DD-PBE0 on HSE06 geometries gives a Pt<sub>Si</sub>-S<sub>Si</sub> pair in diamond cubic silicon (charge -1, spin 1/2, about Cs symmetry, nucleus: Pt with 4 Si at 2.35 to 2.79 Å and 1 S at 2.40 Å, part of the defect and with the most spin) (remark: transition-metal guests' couplings missed their lab check; this charge is never the stable one; the orbital term is left out, and may be large) an anisotropic ¹⁹⁵Pt hyperfine coupling constant b (A∥ = a + 2b) of 239 MHz.